Crystal  Symmetry  Functional  Remark  Enthalpy of mixing ΔH_mix from the F-43m end members BN and BP [meV atom⁻¹]
B₂PN  P-4m2, no. 115  TPSS  doubtful: it includes the strain energy of another functional's geometry  534.3